Task: estimate the harmonic transition-state theory on optB88-vdW//rev-vdW-DF2 result for the reaction Ru(acac)* → Ru(CH3C(O)CHC(CH2)O)* + H* on Ru(0001) (acac: acetylacetonate) (remark: the same calculation in rev-vdW-DF2 missed its lab check on barriers).
Answer: log10 k_fwd (s⁻¹) at 200 °C 8.6, log10 k_fwd (s⁻¹) at 300 °C 9.2, log10 k_fwd (s⁻¹) at 400 °C 9.5 and 300 °C reverse rate constant per site at unit coverages, log10(k/s⁻¹) 4.2

Q: What does harmonic transition-state theory on r2SCAN+rVV10//rev-vdW-DF2 give for the MoO2F2 + B → MoO2F + BF reaction with all species adsorbed on Mo(110) (remark: the same calculation in rev-vdW-DF2 missed its lab check on barriers; the barrier may be too low, as DFT didn't follow the whole path; a lower minimum lies just before the saddle)?
A: The log10 of the forward reaction rate per site in s⁻¹ at unit coverages and 200 °C is 7.3, the log10 of the forward reaction rate per site in s⁻¹ at unit coverages and 300 °C is 8.2 and the log10 of the forward reaction rate per site in s⁻¹ at unit coverages and 400 °C is 8.9.

Q: What does harmonic transition-state theory on RPBE//rev-vdW-DF2 give for the bond scission of adsorbed Al(CH3)Cl2 that gives Al(CH3)Cl* and Cl* on rhodium (211)?
A: The log10 k_fwd (s⁻¹) at 200 °C is 11.8, the log10 k_fwd (s⁻¹) at 300 °C is 11.8, the log10 k_fwd (s⁻¹) at 400 °C is 11.9, the 300 °C reverse rate constant per site at unit coverages, log10(k/s⁻¹) is 8.0 and the reactive sticking coefficient at 300 °C (log10) is 0.0.

Task: estimate the harmonic transition-state theory on RPBE//rev-vdW-DF2 result for the bond scission of adsorbed CH2NCH that gives CHNCH* and H* on iridium (111).
Answer: log10 k_fwd (s⁻¹) at 200 °C 5.4, log10 k_fwd (s⁻¹) at 300 °C 6.7, log10 k_fwd (s⁻¹) at 400 °C 7.7 and 300 °C reverse rate constant per site at unit coverages, log10(k/s⁻¹) 8.3